First-principles data

the ruthenium–gold neutral-atom pair in isolation (lowest-energy state found, separate α and β spatial orbitals) was studied in scalar-relativistic r2SCAN, where its expectation value of S² (1.5 Å apart) equals 3.76, its expectation value of S² (1.6 Å apart) equals 3.76, its expectation value of S² (1.8 Å apart) equals 3.79, its expectation value of S² (2 Å apart) equals 3.78, its expectation value of S² (2.2 Å apart) equals 3.78 and its expectation value of S² (2.4 Å apart) equals 3.78.
Within scalar-relativistic r2SCAN, the scandium–yttrium neutral-atom pair in isolation (lowest-energy state found, separate α and β spatial orbitals) is found to have an expectation value of S² (2 Å apart) of 0.00, an expectation value of S² (2.2 Å apart) of 6.06 and an expectation value of S² (2.4 Å apart) of 6.20.
Within scalar-relativistic r2SCAN, the helium–tantalum neutral-atom pair in isolation (lowest-energy state found, separate α and β spatial orbitals) is found to have an expectation value of S² (2.4 Å apart) of 3.80, an expectation value of S² (2.6 Å apart) of 3.80, an expectation value of S² (2.8 Å apart) of 3.80, an expectation value of S² (3 Å apart) of 3.79 and an expectation value of S² (3.25 Å apart) of 3.78.
an isolated pair of neutral F and Ne atoms (lowest electronic state found, spin-unrestricted) was studied in scalar-relativistic r2SCAN, where its expectation value of S² (0.7 Å apart) equals 0.75, its expectation value of S² (0.8 Å apart) equals 0.75, its expectation value of S² (0.9 Å apart) equals 0.75, its expectation value of S² (1 Å apart) equals 0.75, its expectation value of S² (1.1 Å apart) equals 0.75 and its expectation value of S² (1.2 Å apart) equals 0.75.
the selenium–indium neutral-atom pair in isolation (lowest-energy state found, separate α and β spatial orbitals) was studied in scalar-relativistic r2SCAN (remark: the basis may hold a barely bound electron too tightly), where its expectation value of S² (0.4 Å apart) equals 0.98.
the lithium–gallium neutral-atom pair in isolation (lowest-energy state found, separate α and β spatial orbitals) was studied in scalar-relativistic r2SCAN, where its expectation value of S² (0.3 Å apart) equals 2.01, its expectation value of S² (0.35 Å apart) equals 2.01, its expectation value of S² (0.4 Å apart) equals 2.01, its expectation value of S² (0.45 Å apart) equals 2.01, its expectation value of S² (0.5 Å apart) equals 2.01 and its expectation value of S² (0.6 Å apart) equals 2.01.
the rubidium–silver neutral-atom pair in isolation (lowest-energy state found, separate α and β spatial orbitals) was studied in scalar-relativistic r2SCAN, where its expectation value of S² (1.3 Å apart) equals 0.00, its expectation value of S² (1.4 Å apart) equals 0.00, its expectation value of S² (1.5 Å apart) equals 0.00, its expectation value of S² (1.6 Å apart) equals 0.00, its expectation value of S² (1.8 Å apart) equals 0.00 and its expectation value of S² (2 Å apart) equals 0.00.
the aluminum–tellurium neutral-atom pair in isolation (lowest-energy state found, separate α and β spatial orbitals) was studied in scalar-relativistic r2SCAN, where its expectation value of S² (1.1 Å apart) equals 0.75, its expectation value of S² (1.2 Å apart) equals 0.76, its expectation value of S² (1.3 Å apart) equals 0.76, its expectation value of S² (1.4 Å apart) equals 0.76, its expectation value of S² (1.5 Å apart) equals 0.76 and its expectation value of S² (1.6 Å apart) equals 0.76.
the aluminum–cobalt neutral-atom pair in isolation (lowest-energy state found, separate α and β spatial orbitals) was studied in scalar-relativistic r2SCAN, where its expectation value of S² (0.15 Å apart) equals 2.01, its expectation value of S² (0.2 Å apart) equals 2.01, its expectation value of S² (0.25 Å apart) equals 2.01, its expectation value of S² (0.3 Å apart) equals 0.00, its expectation value of S² (0.35 Å apart) equals 0.00 and its expectation value of S² (0.4 Å apart) equals 0.00.
an isolated pair of neutral Ar and Y atoms (lowest electronic state found, spin-unrestricted) was studied in scalar-relativistic r2SCAN, where its expectation value of S² (0.25 Å apart) equals 0.78, its expectation value of S² (0.3 Å apart) equals 0.79, its expectation value of S² (0.35 Å apart) equals 0.81, its expectation value of S² (0.4 Å apart) equals 0.75, its expectation value of S² (0.45 Å apart) equals 0.75 and its expectation value of S² (0.5 Å apart) equals 0.75.
the manganese–iridium neutral-atom pair in isolation (lowest-energy state found, separate α and β spatial orbitals) was studied in scalar-relativistic r2SCAN, where its expectation value of S² (1.3 Å apart) equals 2.01, its expectation value of S² (1.4 Å apart) equals 2.01, its expectation value of S² (1.5 Å apart) equals 2.02, its expectation value of S² (1.6 Å apart) equals 6.06, its expectation value of S² (1.8 Å apart) equals 6.18 and its expectation value of S² (2 Å apart) equals 12.1.
Within scalar-relativistic r2SCAN, the niobium–tantalum neutral-atom pair in isolation (lowest-energy state found, separate α and β spatial orbitals) is found to have an expectation value of S² (0.35 Å apart) of 2.01, an expectation value of S² (0.4 Å apart) of 2.02, an expectation value of S² (0.45 Å apart) of 0.00, an expectation value of S² (0.5 Å apart) of 0.00, an expectation value of S² (0.6 Å apart) of 0.00 and an expectation value of S² (0.7 Å apart) of 0.00.
Within scalar-relativistic r2SCAN, the iodine–rhenium neutral-atom pair in isolation (lowest-energy state found, separate α and β spatial orbitals) is found to have an expectation value of S² (1.5 Å apart) of 0.00, an expectation value of S² (1.6 Å apart) of 2.01, an expectation value of S² (1.8 Å apart) of 6.04, an expectation value of S² (2 Å apart) of 6.04, an expectation value of S² (2.2 Å apart) of 6.04 and an expectation value of S² (2.4 Å apart) of 12.01.
the aluminum–osmium neutral-atom pair in isolation (lowest-energy state found, separate α and β spatial orbitals) was studied in scalar-relativistic r2SCAN, where its expectation value of S² (0.25 Å apart) equals 0.75, its expectation value of S² (0.3 Å apart) equals 0.75, its expectation value of S² (0.35 Å apart) equals 0.76, its expectation value of S² (0.4 Å apart) equals 0.76, its expectation value of S² (0.45 Å apart) equals 0.76 and its expectation value of S² (0.5 Å apart) equals 0.76.
the sodium–manganese neutral-atom pair in isolation (lowest-energy state found, separate α and β spatial orbitals) was studied in scalar-relativistic r2SCAN, where its expectation value of S² (1 Å apart) equals 2.02, its expectation value of S² (1.1 Å apart) equals 2.17, its expectation value of S² (1.2 Å apart) equals 6.04, its expectation value of S² (1.3 Å apart) equals 6.06, its expectation value of S² (1.4 Å apart) equals 6.21 and its expectation value of S² (1.5 Å apart) equals 6.25.
the oxygen–hafnium neutral-atom pair in isolation (lowest-energy state found, separate α and β spatial orbitals) was studied in scalar-relativistic r2SCAN, where its expectation value of S² (1.1 Å apart) equals 0.59, its expectation value of S² (1.2 Å apart) equals 0.41, its expectation value of S² (1.3 Å apart) equals 0.33, its expectation value of S² (1.4 Å apart) equals 0.31 and its expectation value of S² (1.5 Å apart) equals 0.34.
the boron–xenon neutral-atom pair in isolation (lowest-energy state found, separate α and β spatial orbitals) was studied in scalar-relativistic r2SCAN, where its expectation value of S² (0.45 Å apart) equals 3.75, its expectation value of S² (0.5 Å apart) equals 3.75, its expectation value of S² (0.6 Å apart) equals 3.75, its expectation value of S² (0.7 Å apart) equals 3.76, its expectation value of S² (0.8 Å apart) equals 3.76 and its expectation value of S² (0.9 Å apart) equals 3.76.
the phosphorus–germanium neutral-atom pair in isolation (lowest-energy state found, separate α and β spatial orbitals) was studied in scalar-relativistic r2SCAN, where its expectation value of S² (0.5 Å apart) equals 0.76, its expectation value of S² (0.6 Å apart) equals 0.75, its expectation value of S² (0.7 Å apart) equals 0.75, its expectation value of S² (0.8 Å apart) equals 0.75, its expectation value of S² (0.9 Å apart) equals 0.76 and its expectation value of S² (1 Å apart) equals 0.76.
an isolated pair of neutral Ne and Rb atoms (lowest electronic state found, spin-unrestricted) was studied in scalar-relativistic r2SCAN, where its expectation value of S² (1.8 Å apart) equals 0.75, its expectation value of S² (2 Å apart) equals 0.75, its expectation value of S² (2.2 Å apart) equals 0.75, its expectation value of S² (2.4 Å apart) equals 0.75, its expectation value of S² (2.6 Å apart) equals 0.75 and its expectation value of S² (2.8 Å apart) equals 0.75.
Within scalar-relativistic r2SCAN, the fluorine–indium neutral-atom pair in isolation (lowest-energy state found, separate α and β spatial orbitals) is found to have an expectation value of S² (0.5 Å apart) of 2.02, an expectation value of S² (0.6 Å apart) of 2.01, an expectation value of S² (0.7 Å apart) of 2.02, an expectation value of S² (0.8 Å apart) of 2.02, an expectation value of S² (0.9 Å apart) of 2.01 and an expectation value of S² (1 Å apart) of 2.00.
the arsenic–rhodium neutral-atom pair in isolation (lowest-energy state found, separate α and β spatial orbitals) was studied in scalar-relativistic r2SCAN, where its expectation value of S² (1.3 Å apart) equals 0.00, its expectation value of S² (1.4 Å apart) equals 0.00, its expectation value of S² (1.5 Å apart) equals 0.00, its expectation value of S² (1.6 Å apart) equals 0.00, its expectation value of S² (1.8 Å apart) equals 0.00 and its expectation value of S² (2 Å apart) equals 0.00.
the lithium–magnesium neutral-atom pair in isolation (lowest-energy state found, separate α and β spatial orbitals) was studied in scalar-relativistic r2SCAN, where its expectation value of S² (0.25 Å apart) equals 3.75, its expectation value of S² (0.3 Å apart) equals 3.75, its expectation value of S² (0.35 Å apart) equals 3.75, its expectation value of S² (0.4 Å apart) equals 0.85, its expectation value of S² (0.45 Å apart) equals 0.80 and its expectation value of S² (0.5 Å apart) equals 0.78.
the neon–xenon neutral-atom pair in isolation (lowest-energy state found, separate α and β spatial orbitals) was studied in scalar-relativistic r2SCAN, where its expectation value of S² (3 Å apart) equals 0.00 and its expectation value of S² (3.25 Å apart) equals 0.00.
Within scalar-relativistic r2SCAN, the helium–platinum neutral-atom pair in isolation (lowest-energy state found, separate α and β spatial orbitals) is found to have an expectation value of S² (0.1 Å apart) of 0.00, an expectation value of S² (0.125 Å apart) of 0.00, an expectation value of S² (0.15 Å apart) of 0.00, an expectation value of S² (0.2 Å apart) of 0.00, an expectation value of S² (0.25 Å apart) of 0.00 and an expectation value of S² (0.3 Å apart) of 0.00.